According to BEEF-vdW, Mg$_2$Ac$_4$Ni$_2$O$_{11}$N (P4/mmm, No. 123) (intermediate pair configuration) has a net spin moment of the cell of 2.009 μB and a largest spin moment on one atom of 0.502 μB.
At the r2SCAN+rVV10 level, a $\mathrm{Pb_{As}}$ center (next to 2 Si) in Ba$_3$Si$_2$As$_4$ (C2/c, No. 15) (1 out of 16) shows a net spin moment of the cell of 1 μB and a largest spin moment on one atom of 0.218 μB.
At the r2SCAN+D3(BJ) level, a $\mathrm{Na_{Si}}$ center in orthorhombic BeSiN$_2$ (Pna2$_1$, No. 33) (1 out of 8) shows a net spin moment of the cell of 3 μB and a largest spin moment on one atom of 0.522 μB.
At the GGA-PBEsol level, a neutral $\mathrm{V_{Al}}$ center in GaAlSSe$_2$ (Cc, No. 9) (30 atoms/cell) shows a net spin moment of the cell of 1 μB and a largest spin moment on one atom of 0.279 μB.
According to GGA-PBEsol, Fe substituting for Si in chalcopyrite MgSiAs2 (I-42d) (1 in 8) (remark: doubtful: the cell isn't fully relaxed) has a net spin moment of the cell of 2 μB and a largest spin moment on one atom of 1.852 μB.
At the GGA-PBEsol level, a $\mathrm{Au_{In}}$ center in delafossite CuInO$_2$ (1 out of 7) shows a net spin moment of the cell of 2 μB and a largest spin moment on one atom of 0.685 μB.
At the PBEsol+D3(BJ) level, a neutral $\mathrm{V_{Rb}}$ center (next to 8 Rb and 6 Sb) in Rb$_5$AgSb$_2$ (rubidium silver antimonide) (R-3m, No. 166) (32 atoms/cell) shows a net spin moment of the cell of 0.988 μB and a largest spin moment on one atom of 0.105 μB.
According to GGA-PBEsol, Au substituting for Ti in cubic SrTiO3 (Pm-3m) (12.5% Au) (remark: doubtful) has a net spin moment of the cell of 0.407 μB and a largest spin moment on one atom of 0.181 μB.
According to HSE, a $\mathrm{Bi_{Se}}$ center in B1 MgSe (1 out of 27) has a net spin moment of the cell of 1 μB and a largest spin moment on one atom of 0.320 μB.
According to PBE0, a $\mathrm{Sb_{S}}$ center (site 4 of 5) in 15R-ZnS (doped with 20% antimony) (remark: doubtful) has a net spin moment of the cell of 0.000 μB and a largest spin moment on one atom of 0.000 μB.
According to GGA-PBEsol, a $\mathrm{As_{Se}}$ center in NpOSe (P4/nmm, No. 129) (1 out of 8) has a net spin moment of the cell of 23.17 μB and a largest spin moment on one atom of 2.678 μB.
According to r²SCAN, a $\mathrm{Nb_{Ta}}$ center in TaMnPt$_2$ intermetallic (P4/mmm, No. 123) (1 out of 8) has a net spin moment of the cell of 15.76 μB and a largest spin moment on one atom of 3.186 μB.
At the r²SCAN level, a neutral Zn vacancy (site 3 of 4) in Mg3Zn4S2Se5 (R3m) (42-atom cell) (remark: doubtful: the moment doesn't fit the electron count, so bands are partly filled on this k-mesh) shows a net spin moment of the cell of 1.747 μB and a largest spin moment on one atom of 0.302 μB.
According to r²SCAN, a $\mathrm{Hg_{In}}$ center in InGaZnO$_4$ (indium gallium zinc oxide) (R3m, No. 160) (1 out of 4) has a net spin moment of the cell of 1 μB and a largest spin moment on one atom of 0.179 μB.
According to r²SCAN, a neutral $\mathrm{H_{i}}$ center in KMgH$_9$C$_2$O$_{10}$ (P-1, No. 2) (46 atoms/cell) has a net spin moment of the cell of 1 μB.
According to SCAN+rVV10, a neutral Ba vacancy in NaBa4CuC2O10 (I-42m) (36-atom cell) has a net spin moment of the cell of 2 μB and a largest spin moment on one atom of 0.487 μB.
At the TASK level, Ge substituting for B in SrB2PtO6 (R-3) (25% Ge) shows a net spin moment of the cell of 0.998 μB and a largest spin moment on one atom of 0.432 μB.
According to vdW-DF-cx, a $\mathrm{Au_{B}}$ center in c-BAs (1 out of 27) has a net spin moment of the cell of 0.079 μB and a largest spin moment on one atom of 0.015 μB.
According to GGA-PBEsol, Li substituting for Mg (site 1 of 2) in Mg2PbMnO6 (R3) (1 in 8) has a net spin moment of the cell of 11 μB and a largest spin moment on one atom of 2.436 μB.
At the BLYP level, a $\mathrm{Se_{Ag}}$ center in 2H delafossite AgAlO$_2$ (1 out of 8) (remark: doubtful) shows a net spin moment of the cell of 0.010 μB and a largest spin moment on one atom of 0.003 μB.
At the LDA level, a $\mathrm{Ag_{Se}}$ center in beta-GaSe (P6$_3$/mmc, No. 194) (1 out of 16) (remark: doubtful) shows a net spin moment of the cell of 0.432 μB and a largest spin moment on one atom of 0.042 μB.
According to r²SCAN, a $\mathrm{Cs_{K}}$ center (9-fold site) in K$_3$Ni$_2$F$_7$ (potassium nickel fluoride) (I4/mmm, No. 139) (1 out of 6) (remark: not the ground state) has a net spin moment of the cell of 8 μB and a largest spin moment on one atom of 1.776 μB.
At the r²SCAN level, vanadium substituting for Cr in C40 CrSi$_2$ (1 out of 9) shows a net spin moment of the cell of 0.938 μB and a largest spin moment on one atom of 0.283 μB.
At the TPSS level, a neutral Ge vacancy in Mg2GeO4 (Fddd) (28-atom cell) shows a net spin moment of the cell of 4 μB and a largest spin moment on one atom of 0.755 μB.